With HSE06 hybrid DFT, we obtain for oxygen vacancy near the HfO2/GaAs(110) interface (5.4 Å into the amorphous HfO2 from interface 1, the upper (110) face of GaAs against HfO2, at a site bonded to 3 Hf) (remark: one site in one model; the glass itself may hold the carrier; not converged with the cell's size; a lower structure may be missing; this method missed its lab check) an energy of the +2/0 transition level relative to the valence-band edge of GaAs of 1.09 eV, a thermodynamic transition level (+2/0), energy below the conduction band edge of GaAs of 0.16 eV, a thermodynamic charge-state transition energy (+2/0) measured from the valence band top of amorphous HfO2 of 4.50 eV and an energy from the +2/0 transition level up to the amorphous HfO2 CBM of 1.05 eV.